DFT results

Crystal; Symmetry; System; Functional; Remark; Result
TaPbS2; P6_3/mmc, hexagonal; -; DFT (PBE); -; formation energy -0.9 eV/atom
(010)-oriented TiNbGe4 surface; Amm2, orthorhombic; slab thickness = 5.6 Å; DFT (PBE); -; density of states within about 0.2 eV of the Fermi level 0.804 states/eV per atom
CdHgS2; P-4m2; neutral Hg-on-S antisite, 32-atom cell, from the pure elements; PET-OMat-S (machine-learned potential); -; formation energy 2.2 eV
CoNi2Fe3; P3m1, trigonal; Pt_Ni defect (next to 2 Co, 9 Fe and 3 Ni), doped with 16.7% platinum; DFT (PBE); -; "density of states within about 0.4 eV of the Fermi level 0.849 states/eV per atom; spin polarisation near the Fermi level -54.10 %; net spin moment of the cell 32.8 μB; largest spin moment on one atom 2.813 μB"
CoNi4Si10; Immm; neutral Co-on-Ni antisite (site 2 of 2), 30-atom cell, from the pure elements; r2SCAN+rVV10; doubtful: it includes the strain energy of another functional's geometry; formation energy -0.6 eV
(11-20)-oriented TaP surface; P-6m2, hexagonal; slab thickness = 8.2 Å; DFT-LDA; doubtful: it includes the strain energy of another functional's geometry; surface energy 2.9 J/m2
ScBiO2S; P-6m2; neutral Sc vacancy, 30-atom cell; DFT (r2SCAN); -; "calculated widest gap near the Fermi level 2.446 eV; calculated gap between filled and empty levels 0.000 eV"
ZrTaS4; -; neutral V_Zr defect in a sheet, supercell size: 36 atoms, reference: pure elements; SevenNet-l3i5 (machine-learned potential); -; formation energy 4.4 eV